DFT results

At the r2SCAN+rVV10 level, PH$_{3}$ on a 2×2 GaAs(100) surface terminated in As dimers, one H per dimer (molecular adsorbate, areal density 0.78 nm⁻²) shows a shortest nonbonded distance from adsorbate P to surface As of 3.54 Å and a largest change in P-H bond length on adsorption of -0.001 Å.